With DFT (LDA), we obtain for vanadium palladium arsenide (VPd5As) (P4/mmm, tetragonal) a lowest optical phonon at the zone centre (negative if imaginary) of 101.7 cm⁻¹.